Calculations on an O atom (bonded to 2 In and 1 Ga; 3.25 Å from the defect) at an O vacancy (charge 0; the missing O was bonded to 1 In and 2 Ga; nearest metals In at 1.7 Å, Ga at 1.8 Å, Ga at 2.6 Å, Ga at 3.1 Å and In at 3.8 Å) in amorphous indium gallium zinc oxide with an atomic ratio of In:Ga:Zn = 3:2:1 with HSE06 on r2SCAN geometries (remark: such values missed their lab check; a learned potential made the glass) yield a C_Q(¹⁷O) of 5.03 MHz.

Calculations on the polar Pca2₁ phase of HfO2 with 6.25 cat.% Sc and compensating vacancies on 1.56% of O sites ((111) film with εxx = εyy = -1% in the film plane, one Hf30Sc2O63 SQS supercell, homogeneous reversal, former spacer layers carrying the polarization afterwards and former polar layers acting as spacers) with LDA (remark: not checked against measurements) yield a barrier height for polarization switching of 65.7 meV per formula unit, an end-point energy difference of the switching path (final minus initial) at fixed dopant arrangement of 16.3 meV per formula unit and a Ps along c (ΔP/2) of 55.6 μC cm⁻².

Calculations on Si diffusion along the Σ3 (110) twist grain boundary in bcc Mo with PBEsol (remark: the same calculation in r2SCAN missed its lab check) yield a Q along [1-12] (formation + migration) of 3.70 eV, a Q along [1-1-1] (formation + migration) of 3.70 eV, an activation energy in the easiest direction minus the bulk value of -0.38 eV and an effective boundary activation energy with segregation, Qgb + E_seg, minus the bulk activation energy (lowest-Q direction) of -0.48 eV.

With r2SCAN on r2SCAN+rVV10 geometries, we obtain for a Cl atom (bonded to Si, and to Si of the surface; Cl-Si 2.18 Å, Cl-surface Si 2.19 Å; one of 2 alike) of intact adsorbed Si2Cl6 on clean β-Si3N4(0001) surface (areal coverage of 0.67 per square nanometer) (remark: the surface is metastable, as it has a lower form; partly dissociated, with a bond stretched by over 18%; at best metastable, as a reacted form is lower) a Bader charge on Cl in the ground state of -0.76 e, a final-state partial charge on Cl from Bader analysis, including the charge of the core hole of -0.09 e and an adsorbate Bader electron gain in the core-hole state (overstates charge transfer) of 0.23.

Calculations on an N dangling bond (backed by three Ga) with added F near the interface of SiO2 on the polar faces of Al0.25Ga0.75N (1.1 Å into the Al0.25Ga0.75N from interface 2, the N face, (000-1), of Al0.25Ga0.75N against SiO2) with HSE06 (remark: one site in one model; a lower structure may be missing; the passivant doesn't stay bonded at the defect; the defect moves or rebonds away from this site; this method missed its lab check) yield an ε(0/-1) − E_VBM, Al0.25Ga0.75N of 2.45 eV and an ε(-1/-2) − E_VBM, Al0.25Ga0.75N of 2.52 eV.

With LDA, we obtain for antipolar orthorhombic (Pbca) Hf0.5Zr0.5O2 with La on 12.5% of the cation sites and W on 6.25% of the cation sites (stress-free, one quasi-random Hf13Zr13La4W2O64 cell) (remark: not checked against measurements) a relative energy (polar Pca2_1 phase = 0) of 0.0 meV per formula unit.

With TASK on r2SCAN geometries, we obtain for InAlP2 (P-4m2) with Ge on 1.56% of the P sites (3.4×10²⁰ cm⁻³) (ordered alloy, periodic array of neutral dopants, at the undoped r2SCAN lattice, no spin-orbit coupling) (remark: not checked against measurements) an EC at 0.21 of ΓZ minus E_CBM (undoped host) of 0.113 eV, a Δ energy of the conduction valley 0.21 of the way from Γ to Z above the CBM, doped vs. undoped of 0.001 eV, an energy of the R conduction valley above the CBM, undoped host of 0.117 eV and a change upon doping in the energy offset of the R conduction valley from the CBM of 0.005 eV.

Calculations on a surface Hf atom (bonded to 5 O and N, and to F of the adsorbate; 1.1 Å below the adsorbate-free surface's top heavy atom) beside reacted XeF2 (split into Xe (with no bond to the surface) and 2 × F (on Hf)) on amine-functionalized monoclinic HfO2(001) bearing 3.8 bridging NH2 and 3.8 bridging OH groups per square nanometer (areal coverage of 0.95 per square nanometer) with r2SCAN+rVV10 (remark: the surface is metastable, as it has a lower form; other products may be lower) yield a shortest Hf–O bond length of 2.00 Å, a longest Hf–O bond of 2.35 Å, a hafnium–nitrogen bond length of 2.20 Å and a d(Hf–F_ads) of 2.00 Å.

Calculations on Sn(Se) in ordered Mg0.125Zn0.875Se in F-43m (site 16e of an ordered alloy, 4 Zn neighbours, ⟨d⟩ = 2.47 Å) with r2SCAN (remark: this charge state isn't settled) yield a Q_Bader(Sn), q = +2 of 0.31 e and a Q_Bader(Sn), q = +1 of 0.02 e.

With RPBE, we obtain for a Si3≡Si• dangling bond near the HfO2/Si(001) interface (0.7 Å into the Si from interface 2, the lower (001) face of Si against HfO2, total charge 0, reaction: Si-Cl + H2O → Si-OH + HCl) (remark: one path at one site in one model; an end point may not be fully relaxed; the climb out of an intermediate well exceeds this barrier; more than one step, with one saddle converged; not checked against measurements) a forward barrier height of 0.88 eV.

Calculations on the gas-phase protolysis TiH(CH3)Cp2 + H2 → TiH2Cp2 + CH4 with ωB97X-D3(BJ) yield a d(Ti-C) for the reacting bond of reactant 1 of 2.14 Å, a Mayer bond index for the Ti-C bond that reacts in the first reactant of 1.08, a Ti partial charge in the first reactant (Hirshfeld scheme) of 0.29 e, a H–H distance of the second reactant's reacting bond of 0.76 Å and a H-H Mayer bond order (reacting bond, second reactant) of 1.00.

With PBEsol on r2SCAN geometries, we obtain for Bi migration by the vacancy mechanism in NbN in P-6m2 (on Nb's site, paired with a vacancy of Nb) (remark: the same calculation in r2SCAN missed its lab check) an Ea for diffusion at constant cv of 2.57 eV.

Calculations on Ta on Al's site in wurtzite AlN in P63mc (charge -1, spin 3/2, about Cs symmetry, nucleus: N with 4 Al at 1.85 to 1.91 Å, 3.53 Å from the atom with the most spin) with HSE06 (remark: sensitive to the k-mesh) yield a spin-up minus spin-down p occupation in the atom's PAW sphere of 0.032 electrons.

Calculations on Mg randomly substituted for Ta in Ta in Im-3m (concentration of 12.0 per 100 host sites) with PBEsol yield a density of states at the Fermi level of 1.1 states/(eV atom).

With harmonic transition-state theory on RPBE//rev-vdW-DF2, we obtain for the reaction AlCpI2* → AlCpI* + I* on Al/Cu-terminated θ-CuAl2(101) a decadic logarithm of the forward rate coefficient in s⁻¹ at 200 °C of 12.7, a decadic logarithm of the forward rate coefficient in s⁻¹ at 300 °C of 12.7, a decadic logarithm of the forward rate coefficient in s⁻¹ at 400 °C of 12.7 and a log10 of the reaction probability per gas-surface collision at 300 °C of -0.2.

Calculations on an V atom occupying an Zr site in amorphous ZrB2 (site average) with PBEsol on r2SCAN geometries (remark: not checked against measurements; a learned potential made the glass) yield a substitutional energy with respect to bulk vanadium and bulk zirconium of 0.91 eV.

Calculations on an O atom (bonded to 2 In and 2 Zn; 3.38 Å from the defect) at an O vacancy with one H 3.4 Å away (charge -1; as H on metal; the missing O was bonded to 1 In, 1 Ga and 2 Zn; the metals nearest to the vacant site are In at 1.4 Å, In at 2.1 Å, In at 2.1 Å, Zn at 3.0 Å and Ga at 3.4 Å) in amorphous indium gallium zinc oxide with an atomic ratio of In:Ga:Zn = 4:2:3 with r2SCAN (remark: not checked against measurements; a learned potential made the glass; metals trap two of the electrons, and in HSE06 such forms are almost never as stable as charge +1; without the cell's charged background, about 0.2 eV higher per unit of positive charge; with the core hole its sign may differ) yield an O 1s XPS binding energy shift (initial-state approximation) referenced to the mean of all O sites in the defect-free film of -0.46 eV and an initial-state chemical shift of the O 1s XPS binding energy from the same atom's defect-free value of -0.11 eV.

With r2SCAN, we obtain for W(i) in ordered Mg0.25Zn0.75Se in P-43m (alloy with an ordered atomic arrangement) a Q_Bader(W), q = +3 of 1.13 e, a Q_Bader(W), q = +2 of 0.86 e and a Q_Bader(W), q = +1 of 0.62 e.

Calculations on InAlP2 (P-4m2) doped with carbon to 3.4×10²⁰ cm⁻³ (3.12% of the indium sites) (chemically ordered alloy, neutral supercell dopants, host r2SCAN lattice constants, m site symmetry, SOC neglected) with LAK on r2SCAN geometries (remark: not checked against measurements; another form is close in energy, and other methods may prefer it) yield a ΔE_VBM (doped minus undoped, host cores aligned) of 0.043 eV, a retained spectral weight at the valence band maximum (VBM) of 71 %, a C character of the VBM of 0.3 %, an energy of the minority-spin valence band edge relative to the majority-spin edge of 0.016 eV, a host-core-aligned shift of the conduction band minimum (CBM) with doping of 0.043 eV and an unfolded spectral weight of the conduction band minimum of 80 %.

With r2SCAN on HSE06 geometries, we obtain for B on Si's site next to interstitial Ni in diamond cubic Si in Fd-3m (charge 0, spin 1/2, about Cs symmetry, nucleus: B with 4 Si at 2.07 to 2.17 Å and 1 Ni at 2.10 Å, part of the defect, 2.1 Å from the atom with the most spin) (remark: another electronic state than HSE06's; the sign means little, as η is near 1) a nuclear quadrupole coupling constant of ¹¹B of -0.37 MHz.

Calculations on a-In-Si-O (In:Si = 5:1) containing an H_i defect (155-atom cell, configuration 2) with r2SCAN + transition-state theory (remark: a learned potential made the glass; the activation energy is too high, to judge by measurements on In-Ga-Zn oxides) yield a log₁₀(D / cm² s⁻¹) in charge state +1 at 100 °C of -17.1, a log₁₀(D / cm² s⁻¹) in charge state +1 at 200 °C of -13.9, a log₁₀(D / cm² s⁻¹) in charge state +1 at 300 °C of -11.9 and a log₁₀(D / cm² s⁻¹) in charge state +1 at 400 °C of -10.6.

Calculations on C at a vacancy of Al near Al on Hf's site in HfAl intermetallic in Cmcm with r2SCAN (remark: another form has nearly the same energy) yield an Ω_rel (supercell size: 192 sites) of -4.8 Å³ and a nearest defect atom–Al distance of 2.08 Å.

With r2SCAN, we obtain for Ta(i) in gallium nitride GaN (N↑ − N↓ equivalent to 1 μB at q = +2 and 0 μB at q = +1, higher-lying local minimum at q = +2) (remark: the same atoms are lower as another defect; such energies were too low in their lab check) a vertical transition energy for radiative electron capture, initial charge state +2 of 0.20 eV, a vertical photoionization energy for electron emission from charge state +1 of 1.64 eV, an Eem^vert (h⁺ capture, initial q = +1) of 0.73 eV and an E_abs for hole photoemission to the valence band from q = +2 (vertical) of 2.16 eV.

With rev-vdW-DF2, we obtain for the band of the rock of CH3 bonded to three Ru (the higher in wavenumber of 2 such; one mode per cell) at the reacting site after the step InMe3 → InMe2* + Me* on Ru(0001) with no preadsorbed species (A_cell = 1.0 nm²) (remark: not checked against measurements; the product may have lower forms) an out-of-plane IR intensity per cell of 0.0 km/mol.